## (101)-oriented α-cristobalite SiO2 with 4.9 single surface silanol groups per square nanometer, etch step (*O)3SiF + CF4(g) → (*O)2SiF2 + *OCF3 (CF4 breaking the Si-O back bond), 1.63 nm² cell
HSE06-D3(BJ)//r2SCAN+rVV10 with a CCSD(T) cluster correction results
remark: not checked against measurements
ΔE_ads prior to reaction (< 0 when bound): -0.17 eV
ΔE_rxn from isolated reactants to product: 0.45 eV